Within RPA@r²SCAN, Ti2Fe2CoIrIn2 (P-4m2) is found to have an energy relative to the composition-weighted average of TiFeIrIn and TiFeCoIn in their F-43m forms of 4.534 meV atom⁻¹.